Simulation summary

Q: What does r2SCAN+rVV10 with HSE06 band edges give for monoclinic TaON(100) on top of orthorhombic Cd2GeAs4(001)?
A: The VBM of TaON relative to Cd2GeAs4 is -2.43 eV and the CBM of TaON relative to Cd2GeAs4 is -0.09 eV.

Q: What does r2SCAN+rVV10 with HSE06 band edges give for zircon GdVO4(100) on top of orthorhombic Cd2GeAs4(100) (remark: 4f levels left out)?
A: The VBM of GdVO4 relative to Cd2GeAs4 is -3.48 eV and the CBM of GdVO4 relative to Cd2GeAs4 is 0.25 eV.

Q: What does r2SCAN+rVV10 give for tetragonal AlInP2(001) [zincblende (100)] on top of tetragonal ZnSnAs2(100), lattice match 4 (remark: not checked against measurements)?
A: The VBM of AlInP2 relative to ZnSnAs2 is -0.74 eV and the CBM of AlInP2 relative to ZnSnAs2 is 0.79 eV.

Q: What does r2SCAN+rVV10 with HSE06 band edges give for tetragonal GeO2(101) on top of rhombohedral Bi2Te3(0001)?
A: The VBM of GeO2 relative to Bi2Te3 is -3.16 eV and the CBM of GeO2 relative to Bi2Te3 is 0.51 eV.

Q: What does r2SCAN+rVV10 with HSE06 band edges give for monoclinic BiSe2(100) on top of tetragonal PbTiO3(100)?
A: The VBM of BiSe2 relative to PbTiO3 is 1.40 eV and the CBM of BiSe2 relative to PbTiO3 is -0.74 eV.

Task: estimate the r2SCAN+rVV10 with HSE06 band edges result for tetragonal SnO(001) on top of orthorhombic SnS(100) (remark: this method missed its lab check).
Answer: VBM of SnO relative to SnS 0.38 eV and CBM of SnO relative to SnS -0.51 eV

Q: What does r2SCAN+rVV10 with HSE06 band edges give for rhombohedral BaTiO3(11-20) on top of zircon-type NbBO4(100)?
A: The VBM of BaTiO3 relative to NbBO4 is -0.10 eV and the CBM of BaTiO3 relative to NbBO4 is -0.74 eV.

Task: estimate the r2SCAN+rVV10 with HSE06 band edges result for trigonal SiO2(10-10) on top of cubic ZnS(110).
Answer: VBM of SiO2 relative to ZnS -2.47 eV and CBM of SiO2 relative to ZnS 1.99 eV
Measurements on the interface of SiO2 with ZnS find a valence band offset of 2.8 eV (ZnS's edge is the higher, (111) face).

Task: estimate the r2SCAN+rVV10 with HSE06 band edges result for I-4 BPO4(100) on C2/m BiSe2(10-1).
Answer: VBM of BPO4 relative to BiSe2 -6.30 eV and CBM of BPO4 relative to BiSe2 2.64 eV

Q: What does r2SCAN+rVV10 with HSE06 band edges give for PuBr3-type DyCl3(001) on top of monoclinic BiSe2(10-1) (remark: 4f levels left out)?
A: The VBM of DyCl3 relative to BiSe2 is -2.64 eV and the CBM of DyCl3 relative to BiSe2 is 1.44 eV.

Q: What does r2SCAN+rVV10 with HSE06 band edges give for orthorhombic BaAu2P4(001) on top of cubic ScAuSn(110)?
A: The VBM of BaAu2P4 relative to ScAuSn is -0.49 eV and the CBM of BaAu2P4 relative to ScAuSn is 0.11 eV.

Task: estimate the r2SCAN+rVV10 with HSE06 band edges result for tetragonal BaTiO3(100) on top of tetragonal BaMoO4(001).
Answer: VBM of BaTiO3 relative to BaMoO4 1.24 eV and CBM of BaTiO3 relative to BaMoO4 -1.00 eV